{"compound": "In3PSb2", "space_group": "P-3m1", "system": "(11-20)-oriented surface, 8.0-Å-thick slab", "method": "HSE06", "work function [eV]": 4.59}
{"compound": "Pd4PtMg", "space_group": "Cmmm", "system": "(100)-oriented surface, 3.9-Å-thick slab", "method": "HSE06", "work function [eV]": 4.59}
{"compound": "W2C", "system": "(11-20) film, about 10 Å thick", "method": "PBEsol", "work function [eV]": 3.91}
{"compound": "ZnZr6Sb2", "space_group": "P-62m", "system": "(10-10)-oriented surface, 13.2-Å-thick slab", "method": "BEEF-vdW", "work function [eV]": 3.85}
{"compound": "Hf6C5O", "space_group": "C2/m", "system": "(010)-oriented surface, 4.9-Å-thick slab", "method": "HSE06", "work function [eV]": 3.69}
{"compound": "ZnCoMn2", "system": "(110) film, approximately 8 Å thick", "method": "r2SCAN", "remark": "doubtful", "work function [eV]": 4.39}
{"compound": "RhIr3", "space_group": "Pm-3m", "system": "(111)-oriented surface, 17.6-Å-thick slab", "method": "HSE03", "work function [eV]": 5.39}
{"compound": "Ti8Si", "space_group": "I4/mmm", "system": "(100)-oriented surface, 12.9-Å-thick slab", "method": "PBEsol", "work function [eV]": 3.64}
{"compound": "Ir6Hf5Mg", "space_group": "Immm", "system": "(001)-oriented surface, 19.6-Å-thick slab", "method": "PBEsol", "work function [eV]": 4.49}
{"compound": "dibarium nitride", "space_group": "R-3m", "system": "(10-11)-oriented surface, 6.7-Å-thick slab", "method": "SOGGA", "work function [eV]": 2.10}
{"compound": "Ni3Rh2", "space_group": "R-3m", "system": "(0001)-oriented surface, 10.3-Å-thick slab", "method": "r2SCAN", "work function [eV]": 4.67}
{"compound": "Zr8NO2", "system": "(10-10) film, approximately 12 Å thick, indexed in the ordered unit cell, with C on the outermost O sites", "method": "PBEsol", "work function [eV]": 3.65}
{"compound": "InNiGe", "space_group": "F-43m", "system": "(110) surface, 8.4 Å film", "method": "r2SCAN", "work function [eV]": 4.57}
{"compound": "CoBa2N2", "space_group": "I4/mmm", "system": "(001)-oriented surface, 6.3-Å-thick slab", "method": "LDA", "work function [eV]": 1.60}
{"compound": "Ni2PdPtFe6", "space_group": "P4mm", "system": "(110)-oriented surface, 7.5-Å-thick slab", "method": "r2SCAN", "work function [eV]": 4.61}
{"compound": "W5Nb2", "space_group": "R-3m", "system": "(0001)-oriented surface, 19.3-Å-thick slab", "method": "PBEsol", "work function [eV]": 4.31}